DFT results

Q: What does r²SCAN+D3(BJ)-ATM give for a 2D form of TaNbAgS₄ (space group P3m1) (number of layers: 1) (remark: doubtful)?
A: The work function φ is 5.95 eV.